We ran r2SCAN+rVV10 on orthorhombic CaHfO4Rb2 (space group Pbcm, orthorhombic) and found that its formation enthalpy is -2.90 eV per atom.

We ran r²SCAN on rhombohedral C8Sc3V6 (space group R-3, rhombohedral) and found that its formation enthalpy is -0.68 eV per atom.

We ran r²SCAN on Ba2Nb2O5N (space group P4/mmm) and found that its formation enthalpy is -2.84 eV per atom.

When Rb2NaCrF6 (space group Fm-3m) is calculated with r2SCAN+U, the formation enthalpy is -3.15 eV per atom.

We ran r²SCAN on trigonal MgO8Tc2 (space group P-3m1, trigonal) and found that its formation enthalpy is -1.82 eV per atom.

When monoclinic AcAsS (space group P2_1/m, monoclinic) is calculated with r2SCAN+rVV10, the formation enthalpy is -1.91 eV per atom.

We ran r²SCAN on trigonal B12C12Li11 (space group P-31m, trigonal) and found that its formation enthalpy is -0.40 eV per atom.

When Nd2Al2B9 (space group I4/mmm) is calculated with r²SCAN, the formation enthalpy is -0.48 eV per atom.

We ran r2SCAN+rVV10 on AlSbSe4 (space group I222) and found that its formation enthalpy is -0.40 eV per atom.

When monoclinic ordered RhIn0.8Al0.2 (space group P2/m, monoclinic) is calculated with r²SCAN, the formation enthalpy is -0.62 eV per atom.

When Pb11In6SnTe12I6 (space group Cm) is calculated with r2SCAN+rVV10, the formation enthalpy is -0.43 eV per atom.

We ran r²SCAN on monoclinic LuNO2Si (space group C2/c, monoclinic) and found that its formation enthalpy is -2.81 eV per atom.

We ran r²SCAN on trigonal HMo3N3 (space group P-3m1, trigonal) and found that its formation enthalpy is -0.43 eV per atom.

When rhombohedral O12Rb2Te3Zr (space group R-3m, rhombohedral) is calculated with r²SCAN, the formation enthalpy is -1.76 eV per atom.

When monoclinic vanadium monosulfide (space group P2/c, monoclinic) is calculated with r2SCAN+rVV10, the formation enthalpy is -1.28 eV per atom. Experimentally, VS (B8, P63/mmc) has a formation enthalpy of -188 kJ/mol (298 K).

When La6PdI8 (space group R-3) is calculated with r2SCAN+rVV10, the formation enthalpy is -1.40 eV per atom.

We ran r2SCAN+rVV10 on AlP (space group Pbca) and found that its formation enthalpy is -0.65 eV per atom. Experimentally, AlP (F-43m) has a formation enthalpy of -166.5 kJ/mol (single crystal, 298 K).

When Sc4Hf4SnC6 (space group P2/m) is calculated with GGA-PBEsol, the formation enthalpy is -0.81 eV per atom.

When monoclinic ordered LiMg0.25Zn2.75In5Te2Se9 (space group C2, monoclinic) is calculated with r2SCAN+rVV10, the formation enthalpy is -0.72 eV per atom.

When monoclinic O8V3Zn (space group C2/m, monoclinic) is calculated with r2SCAN+U, the formation enthalpy is -2.27 eV per atom.

When triclinic B8EuF32Mg3 (space group P-1, triclinic) is calculated with r2SCAN+rVV10, the formation enthalpy is -3.33 eV per atom.

We ran r²SCAN on tetragonal C3Hf2NTa2 (space group P4/mmm, tetragonal) and found that its formation enthalpy is -1.09 eV per atom.

We ran r²SCAN on Ca3(BO3)As (space group P63/mmc) and found that its formation enthalpy is -2.63 eV per atom.

We ran r2SCAN+rVV10 on rhombohedral GeLi3Se3 (space group R-3, rhombohedral) and found that its formation enthalpy is -0.95 eV per atom.

When monoclinic Sc5Te7 (space group P2_1/m, monoclinic) is calculated with r2SCAN+rVV10, the formation enthalpy is -1.41 eV per atom.

We ran r²SCAN on triclinic HfO5Sc2 (space group P-1, triclinic) and found that its formation enthalpy is -3.81 eV per atom.

We ran r2SCAN+rVV10 on hexagonal AlGa2S4 (space group P6_3/mmc, hexagonal) (no spin) and found that its formation enthalpy is -0.95 eV per atom.

When hcp cadmium is calculated with r2SCAN+rVV10, the formation enthalpy is 0.00 eV per atom. Experimentally, Cd (α) has a formation enthalpy of -0.14 kcal/mol.

We ran r²SCAN on orthorhombic Fe2N3Ta (space group Cmc2_1, orthorhombic) and found that its formation enthalpy is -0.48 eV per atom.

We ran r²SCAN on orthorhombic Be2H6Mg (space group Ibam, orthorhombic) and found that its formation enthalpy is -0.13 eV per atom.

When cubic Cu2F6Si (space group Pa-3, cubic) is calculated with r2SCAN+U, the formation enthalpy is -2.41 eV per atom.

We ran r²SCAN on LiIr2Sn2Ge2 (space group R-3m) and found that its formation enthalpy is -0.30 eV per atom.